Computed values

A surface Hf atom (bonded to 6 O, and to As of the adsorbate; 3.3 Å below the adsorbate-free surface's top heavy atom) beside intact adsorbed AsH3 on a-HfO2 (6.7 OH/nm²) (surface coverage 0.84 nm⁻²) was studied in PBEsol ΔSCF on r2SCAN+rVV10 geometries (remark: its lab check passed, but had no case like this; one small patch, and a learned potential made the glass; less sure for a transition metal in a compound), where its core-level Hf 4f7/2 binding-energy shift (relative to the substrate's own line) equals 0.22 eV.
Within r2SCAN ΔSCF on r2SCAN+rVV10 geometries, a Hf atom (in C7H10HfN; bonded to N and 6 C, and to 2 O of the surface) of the adsorbed product of the step O-Hf(C5H5)(NMe2)2* → O-Hf(C5H5)(NMeCH2)* + HNMe2 (earlier: HfCp(NMe2)3 binds at O-H and loses NMe2 as HNMe2) on α-cristobalite SiO2(101) with 4.9 single silanols per nm² (coverage 0.61 per nm²) (remark: not checked against measurements; the product may have lower forms; less sure for a transition metal in a compound) is found to have a core-level Hf 4f7/2 binding-energy shift (relative to Hf bonded to 3 N and 5 C in gaseous HfCp(NMe2)3) of 0.61 eV, an initial-state part of the Hf 4f7/2 shift (relative to Hf bonded to 3 N and 5 C in gaseous HfCp(NMe2)3) of 0.96 eV and a final-state (screening) part of the Hf 4f7/2 shift (relative to Hf bonded to 3 N and 5 C in gaseous HfCp(NMe2)3) of -0.35 eV.